## (11-20)-oriented rhombohedral Pb3Cd2S3Te2 surface (R3m), 4.2 Å thick film
DFT (PBEsol) results
mean nearest-neighbour distance: 2.659 Å
slab thickness between the outermost nuclei: 2.933 Å
minimum interatomic distance: 2.414 Å

## (100)-oriented monoclinic ordered Ge0.5Si0.5O2 surface (P21), 4.4 Å thick film
DFT (PBE) results
mean nearest-neighbour distance: 1.656 Å
slab thickness between the outermost nuclei: 2.352 Å
minimum interatomic distance: 1.609 Å